Simulation summary

| Crystal | Symmetry | Case | Functional | Remark | Result |
|---|---|---|---|---|---|
| alpha-AgGaO2 | R-3m | - | r2SCAN+D3(BJ) | - | CBM effective mass 0.35 m₀ |
| orthorhombic TaTiSi4 | F222 | 1 + 1 superlattice | optB86b-vdW | - | density of electronic states g(E) within roughly 0.4 eV on either side of the Fermi level 0.288 states/eV per atom |
| orthorhombic BaCuSi2 | Cmcm | - | SCAN+rVV10 | doubtful: it includes the strain energy of another functional's geometry | heat of formation -0.29 eV/atom |
| FeCoRuGe | P3m1 | 3 + 3 superlattice | TM | - | density of electronic states g(E) within roughly 0.4 eV on either side of the Fermi level 0.510 states/eV per atom; degree of spin polarisation around E_F 7.27 %; maximum atom-resolved spin moment 3.009 μB |
| tetragonal Li4AgAuSb2 | P-4m2 | 1 + 1 superlattice | DFT-LDA | - | cell volume per atom 17.0 A^3/atom |
| tetragonal Mg4Ru2CuAg | P4/mmm | 1 + 1 superlattice | rMS-RPBEl | - | density of electronic states g(E) within roughly 0.4 eV on either side of the Fermi level 0.475 states/eV per atom |
| orthorhombic MnNiSeS | Pmm2 | 1 + 1 superlattice | HSE06 hybrid DFT | - | density of electronic states g(E) within roughly 0.4 eV on either side of the Fermi level 0.328 states/eV per atom |
| PbAt2 | - | 2D form, two layers, parallel, At over a deeper At | r2SCAN+rVV10 | - | electron affinity 3.82 eV |
| monoclinic Sc2AlGaN4 | Pm | 2 + 2 superlattice | r2SCANh | - | median photon energy hν for optical transitions 7.402 eV |
| monoclinic RbAlAs | C2/m | - | MS1 | doubtful: it includes the strain energy of another functional's geometry | heat of formation -0.52 eV/atom |
| Zr2Ta2FeCo | P422 | 2 + 2 superlattice | MACE-MPA-0 (machine-learned potential) | - | B_0 160 GPa |
| monoclinic Ag2InGaO4 | P2/c | 2 + 2 superlattice | mBEEF | - | calculated band gap 0.78 eV |
| Ti2PSe2 | - | 2D form, two layers, parallel, Se over Ti | r2SCAN+D3(BJ) | - | density of electronic states g(E) within roughly 0.2 eV on either side of the Fermi level 0.385 states/eV per atom; interlayer binding energy of the bilayer 0.455 J/m2 |
| tetragonal Nb4MoCo3 | P4/mmm | - | PET-OMat-S (machine-learned potential) | - | second-order elastic constant C44 54.60 GPa; ω_max(Γ) of the simulation cell 243.9 cm^-1; isotropic Poisson ratio (VRH) 0.363; polycrystalline longitudinal sound velocity 5.265 km s⁻¹; transverse acoustic velocity v_T in polycrystalline form 2.445 km s⁻¹; θ_D^el 329.9 K |
| hexagonal HfZrCN | P-6m2 | 2 + 2 superlattice | PET-OMat-S (machine-learned potential) | - | Voigt–Reuss–Hill shear modulus 149.1 GPa; E_VRH 365.8 GPa; ω_max(Γ) of the simulation cell 653.5 cm^-1; isotropic Poisson ratio (VRH) 0.227; polycrystalline longitudinal sound velocity 6.527 km s⁻¹; transverse acoustic velocity v_T in polycrystalline form 3.881 km s⁻¹ |
| tetragonal Rb2CuAuC4 | P4/mmm | 1 + 1 superlattice | PET-MAD-S 1.6 (machine-learned potential) | - | Voigt–Reuss–Hill shear modulus 15.53 GPa; E_VRH 40.34 GPa; second-order elastic constant C11 27.33 GPa; second-order elastic constant C12 14.55 GPa; second-order elastic constant C13 -0.44 GPa; second-order elastic constant C33 343.1 GPa |
| tetragonal Ti2Si | I4/mcm | - | r2SCAN meta-GGA | - | calculated band gap 0.00 eV |
| rhombohedral Sc4Cu2ZnAl | R-3m | - | MACE-MPA-0 (machine-learned potential) | - | cell volume per atom 18.2 A^3/atom |
| NiSnBi2 | P3m1 | - | MACE-MPA-0 (machine-learned potential) | - | heat of formation 0.21 eV/atom |
| tetragonal Fe4Ti2SiGe | P4/mmm | 1 + 1 superlattice | GGA-PBEsol | doubtful: the gap is so narrow that the bands may be inverted | hole effective mass (harmonic mean over directions) 0.294 m₀ |
| orthorhombic Hf2Zr2C3S | Cmmm | 1 + 1 superlattice | r2SCAN meta-GGA | - | average distance between Zr and its 6 nearest neighbours 2.411 Å |
| tetragonal BaMgSbH | P4/nmm | - | DFT-LDA | doubtful: it includes the strain energy of another functional's geometry | heat of formation -0.78 eV/atom |
| cubic PtSe2 | Pa-3 | - | r2SCAN meta-GGA | - | density of electronic states g(E) within roughly 0.4 eV on either side of the Fermi level 0.608 states/eV per atom |
| BSe | - | 2D form, two layers, turned 180°, Se over B | N12-SX | - | electron affinity 2.57 eV |